Computed values

r2SCAN with HSE06 band edges run on CdSe5Zn4 (space group #160), F on the Se site, site 3a at 0 0 0.64, in the growth that favours it most (remark: further charges may be stable) finished: formation energy with the Fermi level at midgap = 0.47 eV
r2SCAN with HSE06 band edges run on wakefieldite (O4VY), native vanadium interstitial (remark: further charges may be stable) finished: E(+1/+2) - E_VBM = 3.36 eV, E_CBM - E(+1/+2) = 1.13 eV
r²SCAN run on O6SrTi2Zn (space group #15), (110) surface, top layer O, then Sr finished: outward displacement of the outermost O atoms relative to the slab centre = 0.02 Å
r²SCAN run on F6MgSnZn (space group #149), (10-10) surface, top layer a half-occupied layer of SnF2, then Zn, from the bulk band edges finished: ionization potential = 6.27 eV
r2SCAN with HSE06 band edges run on Al2Cu2Se3Te (space group #5) finished: p-type limit of E_F − E_V = 0.03 eV, n-type doping limit below the CBM = 1.05 eV
r2SCAN with HSE06 band edges run on inverse spinel O4SnZn2 (space group #91), native O interstitial, in the growth that favours it most (remark: further charges may be stable) finished: formation energy in the +1 charge state with the Fermi level at the valence band maximum = 2.13 eV, formation energy in the 0 charge state with the Fermi level at the valence band maximum = 3.22 eV, formation energy in the -1 charge state with the Fermi level at the valence band maximum = 6.25 eV, formation energy in the -2 charge state with the Fermi level at the valence band maximum = 9.23 eV
HSE06 run on Tb3ONSe2 (space group C2/m), Se vacancy, site 4i at 0.37 0 0.53 (remark: further charges may be stable; 4f levels left out) finished: E(+1/+2) - E_VBM = 1.69 eV, E_CBM - E(+1/+2) = 1.24 eV, E(0/+1) - E_VBM = 2.39 eV, E_CBM - E(0/+1) = 0.54 eV
r2SCAN+U run on CaCo(CO3)2 (space group R-3), (10-14) surface, ending in O over O and C finished: surface energy γ = 0.54 J/m^2
r²SCAN run on Ag3NaO2 (space group #72), (010) surface, top layer a half-occupied layer of Ag, then O finished: tensile surface stress τ averaged over in-plane directions = 0.4 N/m
r²SCAN run on rock-salt NTa finished: calculated SOC-corrected band gap = 0.00 eV [experimental value: band gap = 0 eV (NaCl type, a metal, no gap)]
HSE06 run on ErNaS2 (space group #166), interstitial H (remark: 4f levels left out) finished: E(-1/+1) - E_VBM = 2.13 eV, E_CBM - E(-1/+1) = 1.12 eV
r2SCAN+rVV10 with HSE06 band edges run on BiSe3Y (space group #11), Sn on the Bi site, in the growth that favours it most finished: formation energy with the Fermi level at midgap = 0.33 eV
r2SCAN with HSE06 band edges run on BiCr4O14Rb (space group #14), Ba on the Rb site (remark: further charges may be stable) finished: zero-phonon line for hole capture in charge state 0 = 2.51 eV, relaxation energy for hole capture in charge state 0 = 0.79 eV, avg. phonon energy (h⁺ capture at q = 0) = 79 meV, classical activation barrier to radiationless hole capture at a centre of charge 0 = 0.94 eV, emission maximum assuming radiative hole capture by a center of charge 0 = 1.72 eV, photoluminescence linewidth at 300 K for recombination of a valence-band hole with the defect in charge state 0 = 0.62 eV
r²SCAN run on LaS6Y3 (space group #11), neutral Y-site vacancy, site 2e at 0.44 0.25 0.33, Y-rich finished: unrelaxed defect formation energy = 10.00 eV
r2SCAN with HSE06 band edges run on MgZn2S3 (space group Imm2), Al on Mg's site finished: E(0/+1) - E_VBM = 3.64 eV, E_CBM - E(0/+1) = 0.05 eV, E(-1/0) - E_VBM = 3.67 eV, E_CBM - E(-1/0) = 0.02 eV
r2SCAN+rVV10 with HSE06 band edges run on FeOCl-type INTi, Ce on the Ti site (remark: further charges may be stable) finished: E(0/+2) - E_VBM = 0.02 eV, E_CBM - E(0/+2) = 0.53 eV
HSE06 run on Ca2O6PtRh (space group #12), (001) surface, top layer CaO, then O, from the bulk band edges finished: ionization potential = 4.43 eV
r²SCAN run on CaAl2SiO6 (space group Cc), neutral Al vacancy, site 4a at 0.01 0.41 0.52, Al-rich finished: unrelaxed defect formation energy = 14.79 eV, change in net magnetisation = 3 μB
r²SCAN run on Ag4CdGe2S7 (space group #9), (10-1) surface, top layer a half-occupied layer of Ag, then S finished: mean E_surf = 0.44 J/m^2, mean surface stress (f_xx + f_yy)/2 (tension positive) = 0.0 N/m
r²SCAN run on BaTi6O13 (space group P-1), (001) surface, ending in 2 O over Ti, from the bulk band edges finished: ionization potential = 7.48 eV
r2SCAN+rVV10 run on CdHgS2 (space group #33), (110) surface, top layer CdS, then HgS, from the bulk band edges finished: electron affinity = 5.24 eV
r²SCAN run on Co2GaAl (space group Fm-3m), (110) surface, ending in Co2GaAl over Co2GaAl finished: WF = 4.95 eV
HSE06 run on As2CaZn2 (space group #164), (10-12) surface, top layer a half-occupied layer of Ca, then Zn, from the bulk band edges finished: ionization potential = 3.56 eV
HSE06 run on bixbyite In2O3 (space group #206), pair made of Al on the In site and Si on the In site finished: E(+1/+2) - E_VBM = 0.76 eV, E_CBM - E(+1/+2) = 1.85 eV
r2SCAN+rVV10 with HSE06 band edges run on AsIn4P3 (space group #38), As-site vacancy (remark: further charges may be stable) finished: E(-1/+1) - E_VBM = 0.77 eV, E_CBM - E(-1/+1) = 0.33 eV
r2SCAN+rVV10 with HSE06 band edges run on CdI2-type NiO2, S on the O site, in equilibrium with the phases into which the crystal would decompose finished: formation energy with the Fermi level at midgap = 7.42 eV
r2SCAN with HSE06 band edges run on Mg5S4Se (space group #139), Fe on the Mg site, site 2a at 0 0 0 finished: ZPL energy for electron capture by the +1 charge state = 2.28 eV, lattice relaxation energy for electron capture by the +1 charge state = 0.41 eV, average phonon energy for electron capture in charge state +1 = 40 meV, lower limit on the Huang–Rhys factor for electron capture by a center of charge +1 = 10.4, classical barrier for electron capture by multiphonon emission at a center of charge +1 = 2.13 eV, PL peak position for radiative electron capture by the +1 charge state = 1.87 eV
r2SCAN+rVV10 run on HfS4Sr2 (space group #55), (111) surface, top layer 2 S, then Sr finished: calculated surface bandgap E_g = 1.80 eV
r²SCAN run on Cu (space group Fm-3m), Pd migration by the vacancy mechanism, fcc, on Cu's site, paired with a vacancy of Cu finished: E_m (3D) = 0.96 eV, highest saddle-point energy for solute jumps = 0.96 eV, diffusivity activation energy E_A = 2.10 eV, formation energy of a vacancy = 1.18 eV, impurity-vacancy binding energy (positive for attraction) = 0.04 eV [experimental value: Cu (Fm-3m): activation energy of diffusion = 2.36 eV (for Pd, at 0.79-0.98 of melting point)]
HSE06 run on LaHP2O7·3H2O (space group Aea2) finished: calculated monolayer band gap = 6.93 eV
r²SCAN run on Mo3Co2N (space group P4132), dilute Ge solute (remark: it replaces Co; with a chemical potential of 0.0 eV for the replaced atom) finished: enthalpy of dissolution of the solute from its elemental form = -0.73 eV
r2SCAN with HSE06 band edges run on AgZnPS4 (space group Pna21), Zn vacancy (remark: further charges may be stable) finished: ZPL energy for electron capture by the -1 charge state = 2.28 eV, lattice relaxation energy for electron capture by the -1 charge state = 0.66 eV, average phonon energy for electron capture in charge state -1 = 42 meV, lower limit on the Huang–Rhys factor for electron capture by a center of charge -1 = 15.6, classical barrier for electron capture by multiphonon emission at a center of charge -1 = 1.01 eV, PL peak position for radiative electron capture by the -1 charge state = 1.63 eV